{"compound": "GaP (gallium(III) phosphide)", "system": "P_i, total spin moment of 0 μB in the +1 charge state and 1 μB in the 0 charge state, with a metastable structure in the +1 charge state", "method": "HISS", "remark": "this method missed its lab check", "(+/0) thermodynamic transition level above the valence band edge [eV]": 0.56, "(+/0) thermodynamic transition level below the conduction band edge [eV]": 1.99}
{"compound": "monoclinic Al7BN8", "space_group": "Cm", "system": "Ru_Al, atomically ordered alloy, substitution at the 4b Wyckoff site, 4 neighbouring N atoms, average site–N distance 1.90 Å", "method": "DD-RSH-CAM", "remark": "less sure for a partly filled d or f shell; a charge may not be stable; the carriers may be the host's own", "(3−/4−) thermodynamic transition level above the valence band edge [eV]": 5.83, "(3−/4−) thermodynamic transition level below the conduction band edge [eV]": 0.06}
{"compound": "monoclinic HfO2", "space_group": "P21/c", "system": "Mg on Hf's site next to interstitial H, net spin 1 μB at charge 0 and 0 μB at charge -1", "method": "HSE06", "remark": "one charge is never the lowest (negative U)", "(0/−) thermodynamic transition level above the valence band edge [eV]": 0.72, "(0/−) thermodynamic transition level below the conduction band edge [eV]": 5.00}
{"compound": "β-gallia", "system": "Ca_Ga–V_O complex, O site with 3 Ga neighbours at a mean 1.91 Å and Ga site with 6 O neighbours at a mean 2.00 Å, magnetic moment 0 μ_B at q = +1 and 1 μ_B at q = 0", "method": "HISS", "remark": "one charge is never the lowest (negative U); this method missed its lab check", "(+/0) thermodynamic transition level above the valence band edge [eV]": 4.13, "(+/0) thermodynamic transition level below the conduction band edge [eV]": 1.26}
{"compound": "alpha-germanium monoselenide", "space_group": "Pnma", "system": "N_Se", "method": "HSE06", "remark": "not converged with the cell's size; a charge may not be stable; not checked against measurements", "(+/0) thermodynamic transition level above the valence band edge [eV]": 0.12, "(0/−) thermodynamic transition level above the valence band edge [eV]": 0.19}
{"compound": "an extra Ge atom in amorphous Ta3N5", "system": "mean over cells' lowest sites", "method": "r2SCAN+rVV10 on r2SCAN geometries", "remark": "not checked against measurements; a learned potential made the glass; charge or spin leaves the guest in some cells; a charge between them is left out, as it didn't stay on the guest", "(4+/2+) thermodynamic transition level above the valence band edge [eV]": 1.22}
{"compound": "GaAs (gallium(III) arsenide)", "system": "Te_As–V_Ga complex, ground-state configuration in each charge state", "method": "r2SCAN", "(−/2−) thermodynamic transition level above the valence band edge [eV]": 0.35, "linear pressure coefficient of ε(-1/-2) − E_VBM [meV/GPa]": -2, "pressure dependence of the (-1/-2) level depth below EC, d(EC − ET)/dP [meV/GPa]": 113}
{"compound": "zircon-type ZrSiO4", "system": "Au_i", "method": "DD-RSH-CAM", "remark": "a lower state may be missing; the guest may have taken a host atom's site; spin-orbit coupling matters here, and is left out; the carriers may be the host's own; less sure for a partly filled d or f shell; this method missed its lab check", "(+/−) thermodynamic transition level above the valence band edge [eV]": 5.50, "(+/−) thermodynamic transition level below the conduction band edge [eV]": 2.49}
{"compound": "Si substitutional at the S site of freestanding single-layer 1T-ZrS2", "method": "r2SCAN+rVV10", "remark": "one charge is never the lowest in HSE06 (negative U); such values missed their lab check", "(−/2−) thermodynamic transition level above the valence band edge [eV]": 1.61, "(−/2−) thermodynamic transition level below the conduction band edge [eV]": -0.08, "vacuum-referenced (-1/-2) charge transition level [eV]": -5.19}
{"compound": "inverse spinel dizinc stannate", "space_group": "P4_122", "system": "K_Sn", "method": "HSE06", "remark": "the host's gap may be too narrow", "(2−/3−) thermodynamic transition level above the valence band edge [eV]": 2.13, "(2−/3−) thermodynamic transition level below the conduction band edge [eV]": 1.18}
{"compound": "stibnite Sb2S3", "space_group": "Pnma", "system": "N on S's site, on the 4c site with 3 Sb neighbours at a mean 2.75 Å", "method": "r2SCAN+rVV10 with HSE06 band edges", "remark": "a charge may not be stable; an unsure finite-size correction; this method missed its lab check", "(5+/4+) thermodynamic transition level above the valence band edge [eV]": 0.18, "(5+/4+) thermodynamic transition level below the conduction band edge [eV]": 1.65}
{"compound": "4H-carborundum", "system": "Mg_Si–V_Si complex, Si(h) and Si(k) sites, total magnetization 2 μ_B (q = -2) and 3 μ_B (q = -3)", "method": "r2SCAN", "remark": "the same atoms are lower as another defect; the spin is unsure; may be a broken-symmetry spin state; the pair isn't bound at some charges; this method missed its lab check", "(2−/3−) thermodynamic transition level above the valence band edge [eV]": 1.77, "(2−/3−) thermodynamic transition level below the conduction band edge [eV]": 0.84}
{"compound": "rutile germanium oxide", "system": "N_O, total spin moment of 1 μB in the +4 charge state and 0 μB in the +3 charge state, with a metastable structure in the +3 charge state", "method": "r2SCAN", "remark": "it has rearranged away from the named sites; the same atoms are lower as another defect; one charge is never the lowest (negative U); one charge would lose its carrier to a band; this method missed its lab check", "(4+/3+) thermodynamic transition level above the valence band edge [eV]": -0.32, "(4+/3+) thermodynamic transition level below the conduction band edge [eV]": 2.83}
{"compound": "GaN (gallium(III) nitride)", "system": "Fe_Ga–N_i complex, total spin moment of 3 μB in the +1 charge state and 4 μB in the 0 charge state, with a metastable structure in the +1 charge state", "method": "HSE06", "remark": "may be a broken-symmetry spin state", "(+/0) thermodynamic transition level above the valence band edge [eV]": 1.56, "(+/0) thermodynamic transition level below the conduction band edge [eV]": 1.65}
{"compound": "cubic MgZn3Se4", "space_group": "P-43m", "system": "I_Se, ordered alloy", "method": "HSE06 + a hydrogenic model with r2SCAN's band mass", "remark": "the host's gap may be too narrow; this method missed its lab check", "(+/0) thermodynamic transition level above the valence band edge [eV]": 2.61, "(+/0) thermodynamic transition level below the conduction band edge [eV]": 0.03}
{"compound": "Sr atom inserted into amorphous AlN", "system": "cell average, taking the minimum-energy configuration from each cell", "method": "r2SCAN", "remark": "not checked against measurements; a learned potential made the glass; a charge between them is left out, as it didn't stay on the guest", "(2+/0) thermodynamic transition level above the valence band edge [eV]": 1.86}
{"compound": "Ge (germanium)", "system": "I_Ge", "method": "HSE06", "remark": "an unsure finite-size correction; spin-orbit coupling matters here, and is left out; a charge may not be stable; this method missed its lab check", "(0/−) thermodynamic transition level above the valence band edge [eV]": 0.74, "(0/−) thermodynamic transition level below the conduction band edge [eV]": 0.02}
{"compound": "cubic Mg3CdTe4", "space_group": "P-43m", "system": "Sb_Mg, ordered alloy", "method": "HSE06", "remark": "spin-orbit coupling matters here, and is left out; a charge may not be stable; the host's gap may be too narrow", "(2+/+) thermodynamic transition level above the valence band edge [eV]": 0.29, "(2+/+) thermodynamic transition level below the conduction band edge [eV]": 2.47}
{"compound": "cubic Zn4SeS3", "space_group": "P-43m", "system": "Er_Zn, ordered alloy", "method": "r2SCAN with HSE06 band edges", "remark": "a charge may not be stable; the host's gap may be too narrow; the carriers may be the host's own; this method missed its lab check; 4f levels left out", "(+/−) thermodynamic transition level above the valence band edge [eV]": 2.96, "(+/−) thermodynamic transition level below the conduction band edge [eV]": 0.07}
{"compound": "HfZrO4 (hafnium zirconate)", "space_group": "Pc", "system": "C_O–Y_Zr complex, ordered phase of the alloy, minimum-energy defect configuration at each q", "method": "DD-r2SCAN", "remark": "its two charges lie on unlike sites or axes; not checked against measurements", "(2+/+) thermodynamic transition level above the valence band edge [eV]": 3.38, "linear pressure coefficient of ε(+2/+1) − E_VBM [meV/GPa]": -15, "pressure dependence of the (+2/+1) level depth below EC, d(EC − ET)/dP [meV/GPa]": 28}
{"compound": "CaF2", "space_group": "Fm-3m", "system": "La on Ca's site, net spin 0 μB at charge -1 and 1 μB at charge -2", "method": "HSE06", "(−/2−) thermodynamic transition level above the valence band edge [eV]": 9.34, "(−/2−) thermodynamic transition level below the conduction band edge [eV]": 0.10}
{"compound": "zinc blende ZnS", "space_group": "F-43m", "system": "Ta_Zn", "method": "DD-RSH-CAM", "remark": "spin-orbit coupling matters here, and is left out; less sure for a partly filled d or f shell", "(3+/2+) thermodynamic transition level above the valence band edge [eV]": 0.96, "(3+/2+) thermodynamic transition level below the conduction band edge [eV]": 3.13, "(2+/+) thermodynamic transition level above the valence band edge [eV]": 1.57, "(2+/+) thermodynamic transition level below the conduction band edge [eV]": 2.53, "(+/0) thermodynamic transition level above the valence band edge [eV]": 3.39, "(+/0) thermodynamic transition level below the conduction band edge [eV]": 0.71}
{"compound": "alpha-beryllia", "system": "H_i, total spin moment of 0 μB in the +1 charge state and 1 μB in the 0 charge state, with a metastable structure in the 0 charge state", "method": "HISS", "remark": "one charge is never the lowest (negative U); this method missed its lab check", "(+/0) thermodynamic transition level above the valence band edge [eV]": 7.69, "(+/0) thermodynamic transition level below the conduction band edge [eV]": 3.16}
{"compound": "1T-hafnium disulphide", "system": "Ni_Hf", "method": "r2SCAN+rVV10 with HSE06 band edges", "remark": "less sure for a partly filled d or f shell; a charge may not be stable; this method missed its lab check", "(0/−) thermodynamic transition level above the valence band edge [eV]": 0.79, "(0/−) thermodynamic transition level below the conduction band edge [eV]": 1.07, "(−/2−) thermodynamic transition level above the valence band edge [eV]": 0.94, "(−/2−) thermodynamic transition level below the conduction band edge [eV]": 0.92}